First-principles data

LaNiCuGa (R3m), ε_[1-100] = -3%, uniaxial by HSE06 → calculated bandgap energy 0.00 eV
LiScPtSi (F-43m), -1% (001) biaxial strain by HSE06 → calculated bandgap energy 1.61 eV